Calculated properties

With r²SCAN, we obtain for monoclinic Co3Ge2In2 in C2/m, no. 12 a resistivity times mean free path along worst axis of 35.0 ×10⁻¹⁶ Ω m².
With r²SCAN+rVV10, we obtain for C20H15Br2NO in P-1 an electrons per atom (filled shells, C 2p) of 2.8, a band centre from the valence band top (filled shells, C 2p) of -4.86 eV, an electrons per atom (filled shells, H 1s) of 0.7, a band centre from the valence band top (filled shells, H 1s) of -5.88 eV, an electrons per atom (filled shells, O 2p) of 4.6 and a band centre from the valence band top (filled shells, O 2p) of -3.61 eV.
With r²SCAN, we obtain for hexagonal Au2Ba3Ga6La in P6/mmm, no. 191 a states at the Fermi level of 0.71 per eV per atom.
Calculations on Co2ZnAl in P4/mmm with r²SCAN yield an absorption of a small sphere in water (400 to 700 nm) of 19 μm²/μm³ and an absorption of a small sphere in water (700 to 1350 nm) of 5.9 μm²/μm³.
With r²SCAN+rVV10, we obtain for triclinic C18H14I2N2O2 in P-1, no. 2 a formation energy of -0.1 eV per atom.
Calculations on tetragonal CrIr2Ta in P4/mmm, no. 123 with r²SCAN yield a quadrupole coupling size (Cr) of 3.85 MHz and a highest NQR line (Cr) of 1.93 MHz.
With r²SCAN, we obtain for Ag2PdO2 in C2/m a mean Bader basin volume (Ag) of 16.6 Å³, a mean Bader basin volume (Pd) of 13.3 Å³ and a mean Bader basin volume (O) of 10.6 Å³.
With r²SCAN, we obtain for rhombohedral RuSe6Ti3 in R-3, no. 148 a mean Bader charge (Ti) of 1.62 e, a mean Bader charge (Ru) of 0.40 e and a mean Bader charge (Se) of -0.88 e.